Calculated properties

* tetragonal Ni$_3$PdPtFe$_3$ (P4mm, tetragonal), Co$_\text{Pd}$ defect, substituted fraction x = 1/4: r²SCAN electronic DOS in a window of about ±0.4 eV centered on the Fermi energy 0.726 states/eV per atom, spin polarization near E$_F$ -60.41 %, net μ$_{spin}$ per cell 48.77 μB, largest single-site spin moment (m$_{max}$) 3.208 μB
* rhombohedral AgMg$_3$Ba$_2$ (R$\bar{3}$m, rhombohedral), Cs$_\text{Ba}$ defect, substituted fraction x = 1/8: r²SCAN electronic DOS in a window of about ±0.4 eV centered on the Fermi energy 0.786 states/eV per atom
* monoclinic Al$_7$Cu (Cm, monoclinic), Pb$_\text{Al}$ defect (next to 8 Al and 4 Cu), substituted fraction x = 1/42: r2SCAN+SOC electronic DOS in a window of about ±0.4 eV centered on the Fermi energy 0.338 states/eV per atom
* tetragonal AuPt$_9$V$_2$ (P4/mmm, tetragonal), neutral Au$_\text{V}$ defect, simulation box of 24 atoms: v2-sregTM electronic DOS in a window of about ±0.4 eV centered on the Fermi energy 0.963 states/eV per atom, spin polarization near E$_F$ 4.07 %, net μ$_{spin}$ per cell 0.395 μB, largest single-site spin moment (m$_{max}$) 0.343 μB
* tetragonal GaAu$_4$Ba$_2$Ge$_3$ (P$\bar{4}$m2, tetragonal): GGA-PBEsol electronic DOS in a window of about ±0.4 eV centered on the Fermi energy 0.471 states/eV per atom
* tetragonal CuNb$_3$ (P4/nmm, tetragonal): r2SCAN+rVV10 electronic DOS in a window of about ±0.4 eV centered on the Fermi energy 0.830 states/eV per atom
* Ti2BN (Cmcm), neutral N vacancy, 32-atom cell: r2SCAN+rVV10 electronic DOS in a window of about ±0.4 eV centered on the Fermi energy 0.395 states/eV per atom
* D022 tantalum trialuminide (I4/mmm, tetragonal), In$_\text{Ta}$ defect, substituted fraction x = 1/9: HSE electronic DOS in a window of about ±0.4 eV centered on the Fermi energy 0.198 states/eV per atom
* Zr3Rh2PdAl2In (Amm2): DFT-LDA electronic DOS in a window of about ±0.4 eV centered on the Fermi energy 0.487 states/eV per atom
* ErNi3Si2 (P6/mmm): GGA-PBEsol electronic DOS in a window of about ±0.4 eV centered on the Fermi energy 1.400 states/eV per atom, spin polarization near E$_F$ -57.34 %, largest single-site spin moment (m$_{max}$) 2.588 μB
* tetragonal In$_4$Sb$_3$Se (I$\bar{4}$2m, tetragonal): r2SCAN+D3(BJ) electronic DOS in a window of about ±0.4 eV centered on the Fermi energy 0.290 states/eV per atom
* Rh2CuAl (P4/mmm), neutral Al-on-Rh antisite, 32-atom cell: GGA-PBEsol electronic DOS in a window of about ±0.4 eV centered on the Fermi energy 0.683 states/eV per atom
* monoclinic SnCu$_2$Te$_3$ (Cm, monoclinic), Cd$_\text{Cu}$ defect, substituted fraction x = 1/10: HSE electronic DOS in a window of about ±0.4 eV centered on the Fermi energy 0.227 states/eV per atom
* Zr2InGa2 (P4/mbm), Ge substituting for Ga, 1 in 12: r2SCAN+SOC electronic DOS in a window of about ±0.4 eV centered on the Fermi energy 0.483 states/eV per atom
* monoclinic In$_9$Rh$_2$ (P2$_1$/c, monoclinic), Co$_\text{Rh}$ defect, substituted fraction x = 1/8: SOGGA electronic DOS in a window of about ±0.4 eV centered on the Fermi energy 0.356 states/eV per atom
* monoclinic ReW$_2$Mo$_2$S$_9$Te (Cm, monoclinic): r²SCAN electronic DOS in a window of about ±0.4 eV centered on the Fermi energy 0.296 states/eV per atom, spin polarization near E$_F$ 18.00 %, largest single-site spin moment (m$_{max}$) 0.533 μB